First-principles data

| formula | symmetry | theory | remark | magnetic moment [μ_B/atom] |
|---|---|---|---|---|
| KCs2Sb | Cmcm | GGA-PBE | - | 0.00 |
| CaSrN | R3m | r²SCAN+rVV10 | - | 0.00 |
| Zn3YN3 | R-3m | HSE | - | 0.00 |
| TcCoLi2O4 | C2 | r²SCAN+U | - | 0.38 |
| ScY2B4N | R3m | r²SCAN | - | 0.00 |
| P14Se6 | P1 | r²SCAN+D4 | - | 0.00 |
| WNBr3 | Pmc21 | r²SCAN+rVV10 | - | 0.00 |
| NbOCl2 | P2/c | r²SCAN | - | 0.00 |
| BeSc2C2 | I4/mmm | r²SCAN+rVV10 | - | 0.00 |
| MnV4B2P | I4/mcm | r²SCAN | - | 0.00 |
| K2As3 | Fmmm | GGA-PBE | - | 0.00 |
| GdSF | P4/nmm | r²SCAN | - | 0.00 |
| V3CrLi4O8 | C2/m | r²SCAN+U | the magnetic order is undecided | 0.19 |
| BaNiF4 | Cmc21 | r²SCAN | - | 0.00 |
| Y3Na3Po2Se4 | R3m | r²SCAN+rVV10 | - | 0.00 |
| ReOCl3 | C2/m | r²SCAN+rVV10 | - | 0.00 |
| Au3Rb3Sb2 | R-3m | GGA-PBE | - | 0.00 |
| AlNiGd | P-62m | r²SCAN | - | 2.45 |
| NaPH2 | Fddd | r²SCAN | - | 0.00 |
| GaNi3Hf3Si2 | P-62m | r²SCAN | - | 0.00 |
| UB12 | Fm-3m | GGA-PBE | - | 0.00 |
| KNbS2 | P63/mmc | HSEsol | - | 0.00 |
| V5SnB2 | I4/mcm | r²SCAN | - | 0.00 |
| Li8Sb2O9 | C2/m | r²SCAN | - | 0.00 |
| ScTl3O3 | P21/m | r²SCAN+rVV10 | - | 0.00 |
| CoKO2 | I-42d | PBE+U | - | 0.00 |
| Al4GdC4 | P-3m1 | r²SCAN | - | 0.70 |
| Ti2CuKS4 | R-3m | r²SCAN | the magnetic order is undecided | 0.23 |
| MnP-type RuP | - | GGA-PBE | - | 0.00 |
| B2 MgHo | - | GGA-PBE | 4f moments left out | 0.00 |
| GaFe4CoO8 | P2/m | r²SCAN+U | - | 1.14 |
| Na2LiScP2 | Ibam | HSEsol | - | 0.00 |